Simulation summary

We ran GGA-PBEsol on Fe6GaGe in P-6m2 (-1% biaxial strain in the (0001) plane) and found that its mean atomic volume is 11.4 A^3/atom.
We ran r²SCAN on Pb2SnZnS4 in No. 123 and found that its mean atomic volume is 24.2 A^3/atom.